Crystal, Symmetry, System, Theory, Remark, Result
gaseous SiH2(nPr), -, name: dihydrido(propyl)silicon, ωB97M-V//ωB97X-D3(BJ), -, proportion of Si 3p character in the extra electron's orbital in the optimised anion structure 71 %; proportion of Si 3s character in the extra electron's orbital in the optimised anion structure 18 %; proportion of H 1s character in the extra electron's orbital in the optimised anion structure 5 %; proportion of C 2p character in the extra electron's orbital in the optimised anion structure 4 %; r.m.s. radius of the attached electron's orbital in the geometry-optimised anion 1.8 Å
"Pca2_1 ZrO2:(La,Y) with 3.12% La and 3.12% Y on the cation sublattice and 1.56% charge-compensating V_O on the O sublattice", -, "zero pressure, one Zr30LaYO63 SQS", r2SCAN+rVV10, -, effective coordination number of La 6.4; average length of bonds to La 2.402 Å; effective coordination number of Zr 6.6; average length of bonds to Zr 2.144 Å; effective coordination number of Y 6.8; average length of bonds to Y 2.271 Å
amorphous InGaZnO_x (In/Ga/Zn molar ratio 1/2/1), -, "O atom (bonded to 1 In, 1 Ga and 2 Zn at 1.93 to 2.29 Å), quenched, defect-free, sample ID 2", HSE06 on r2SCAN geometries, "such values missed their lab check; a learned potential made the glass; the sign means little, as η is near 1", ¹⁷O quadrupole coupling C_Q (eQV_zz/h) 2.26 MHz
"H atom transfer from adsorbed C2H6 to the Si-terminated (112) surface of tetragonal WSi2, leaving C2H5*", -, -, rev-vdW-DF2, this method missed its lab check, reaction barrier measured from the adsorbed reactant 1.31 eV; transition-state energy relative to the gas-phase reactant 1.07 eV
amorphous In-Ga-Zn oxide (In:Ga:Zn = 2:1:1), -, "O atom (bonded to 1 In, 1 Ga and 1 Zn; to 1 In, 1 Ga and 2 Zn without the defect; 3.05 Å from the defect) at an O vacancy (charge +2; the missing O was bonded to 1 In, 2 Ga and 1 Zn; nearest metals Ga at 2.1 Å, Ga at 2.2 Å, In at 2.7 Å, Ga at 3.0 Å and Zn at 3.1 Å)", r²SCAN, "not checked against measurements; a learned potential made the glass; includes a lasting rearrangement of the glass; without the cell's charged background, about 0.2 eV higher per unit of positive charge; with the core hole its sign may differ", "initial-state contribution to the O 1s binding energy shift from the average over O atoms in the defect-free film 0.21 eV; ΔEB(O 1s, initial state) with respect to the same site in the defect-free cell -0.09 eV"
gas-phase ion-pair formation e⁻ + BMe → B⁺ + CH3⁻ + e⁻, -, -, CCSD(T)//ωB97X-D3(BJ), not checked against measurements, thermochemical threshold at 0 K 12.06 eV
"surface reaction CH3CHC_ads → CH2CHC_ads + H_ads on TiN(100), N/Ti termination", -, -, RPBE//rev-vdW-DF2, -, reaction barrier measured from the adsorbed reactant 1.49 eV
hexagonal Ru, P6_3/mmc, (0001) I2 intrinsic stacking fault, r²SCAN, rough, normal displacement across the fault (positive for expansion) 0.08 Å
gas-phase reaction TaCl4(OiPr) → TaCl4(OH) + propene, -, -, PBE0-D3(BJ), -, "imaginary frequency of the transition state (absolute value) 371 cm^-1; TS C-H bond distance (cleaving bond) 1.154 Å; TS O-C bond distance (cleaving bond) 2.628 Å; interatomic distance between oxygen and hydrogen in the transition state, for the bond that forms 1.838 Å"
the (20-21) twin boundary in WC-type TaN, -, -, PBEsol + spin-orbit coupling + Landauer transport, "the same calculation in r2SCAN missed its lab check on pure metals' clean boundaries; a lower structure may exist; sensitive to the cell, as the crystal has few channels; may not be converged", Sharvin-corrected specific resistance 121 fΩ m²; 1 − T̄ (T̄ = mean electron transmission probability) 67.3 %; G/A (Landauer) 0.005578 ×10¹⁵ S/m²
La in place of Hf paired with a vacancy of O at the 180° domain wall on (110) in polar orthorhombic (Pca21) HfO2, -, "with the tetragonal pattern reversed and the polar layers in register, charge +1, defect at (0, 0, 0) and (0.25, -0.25, 0.25) of the non-polar parent's cell, 3-fold O site, one defect per 73 Å² of wall", PBEsol on r2SCAN+rVV10 geometries, "not checked against measurements; uncorrected for its images' field, which can attract the wall", abs(ΔE) between the two domains 0.000 eV
aqueous half-reaction [Cu(C7H5O2)(H2O)5]⁺ + e⁻ ⇌ [Cu(C7H5O2)(H2O)2] + 3 H2O, -, "ligand, in any protonation state: benzoate", LC-ωPBE-D3(BJ)/SMD//B3LYP-D4 with no outer waters and a literature proton hydration energy, the same calculation in ωB97M-V/SMD missed its lab check; the method's mean absolute error on like measurements is 0.44 V, standard reduction potential on the SHE scale 0.66 V
CO* on Co/Si-terminated CoSi(100), -, -, detailed balance with unit sticking on r2SCAN+rVV10//rev-vdW-DF2, the same calculation in rev-vdW-DF2 missed its lab check on binding energies; the slab's lower magnetic state isn't used, "desorption rate constant at 200 °C, log10(k/s⁻¹) -7.5; desorption rate constant at 300 °C, log10(k/s⁻¹) -3.5; desorption rate constant at 400 °C, log10(k/s⁻¹) -0.7"
Ba-doped antipolar orthorhombic Pbca HfO2 with 3.12% Ba on the cation sites and 1.56% charge-compensating O vacancies on the O sites, -, "εxx = εyy = -2% referred to the polar phase's (111) plane, this phase's own lowest-energy orientation, one SQS realization, Hf31BaO63", HSE06 on r2SCAN+rVV10 geometries, not checked against measurements, calculated band gap Eg (counting any defect levels) 5.79 eV
the fourth transition state in the aqueous cleavage of the Si-O bond of Si(OH)2F-OSiH3 (a cluster model of SiO2) by water, -, "3 further explicit waters, in pure water, associative path; at this point: Si-O breaks", ωB97M-V/SMD//B3LYP-D4, -, WBI of the Si–O bond to the leaving group 0.22; net atomic charge of the silicon centre from intrinsic atomic orbitals 1.95 e; IAO partial charge of the leaving oxygen atom -0.88 e
a 4-atom Mo cluster on bare α-Al2O3(0001), -, unreacted with the surface, rev-vdW-DF2, the same calculation in r2SCAN+rVV10 missed its lab check; the flat form isn't level, energy of the heaped or upright form less the flat-lying form -0.03 eV
the gas-phase ion-pair formation e⁻ + AlCl2(NEtMe) → AlCl(NEtMe)⁺ (rearranged) + Cl⁻ + e⁻, -, -, PBE0-D3(BJ)//ωB97X-D3(BJ), not checked against measurements, thermochemical threshold at 0 K 8.07 eV
pristine Mo(110), -, "reaction MoO2Br2 → MoO2Br* + Br* at a full inhibitor layer of (dimethylamino)trimethylsilane (bound by SiMe3(NMe2) → SiC5H14N* + ½ H2; 2.0 per nm²), 1.54 nm² supercell", r2SCAN+rVV10, "other bonds change too; the inhibitors move aside, over an unknown barrier", "shorter of the two reacting Mo-Br distances at the TS 2.70 Å; TS Mo···Br distance, longer reacting contact 3.30 Å; reacting molybdenum–molybdenum internuclear distance in the activated complex 3.45 Å"
wurtzite-type ZnO with calcium substituted on 25% of the cation sites, -, "(0001) growth plane, -1% biaxial strain, one quasi-random Zn36Ca12O48 simulation cell, free of domain walls", r2SCAN+rVV10, not checked against measurements, elastic stiffness C11 170 GPa; elastic stiffness C12 116 GPa; elastic stiffness C13 104 GPa; elastic stiffness C33 146 GPa; elastic stiffness C44 30 GPa
interstitial O in amorphous In-Ga-Zn oxide (In:Ga:Zn = 2:3:1), -, "at a site where it rests at charge 0 as a peroxide ion, with O bonded to Ga at 2.06 Å, Ga at 2.24 Å, In at 2.28 Å, and O bonded to In at 2.19 Å, In at 2.45 Å", r²SCAN, "a learned potential made the glass; not checked against measurements, and a related check on crystals missed; one site in one model", charge-state transition level (0/2-) referenced to the VBM 1.11 eV
the reaction Al(N(CH3)2)2* + Ta(CH3)3Cl2* → Al(N(CH3)2)2Cl* + Ta(CH3)3Cl* on Al-terminated Al3Ta(110), -, -, optB88-vdW//rev-vdW-DF2, "this method puts whole depositions too far uphill; an adsorbed state has a lower form, perhaps behind a barrier", reaction energy at infinite separation of the adsorbed species -2.33 eV
hydrogen interstitial (H_i) in a-In-Ga-Zn-O with In:Ga:Zn = 2:1:2, -, site-averaged value, HISS, a learned potential made the glass; not checked against measurements, E_CBM − ε(+1/-1) (hydride only for q = -1) -0.73 eV
ZrO2 (Pca2₁) doped with Ti at 12.5% of the cation sublattice, -, "(001) film with εxx = εyy = 0% in the film plane, one quasirandom Zr28Ti4O64 supercell, monodomain, index 1 for the long axis, index 3 for the polarization direction relative to fluorite", LDA, not checked against measurements, e33 -2.22 C/m²; e31 -2.33 C/m²; e32 -2.27 C/m²; e15 -0.42 C/m²; e24 0.87 C/m²
AlEt3 adsorbed on bare monoclinic ZrO2(-111), -, "coverage 0.75 per nm², intact", HSE06-D3//r2SCAN+rVV10, "not checked against measurements; counts from the monomer, though the vapour can be largely dimers", "electronic adsorption energy ΔE_ads, exothermic negative -2.82 eV"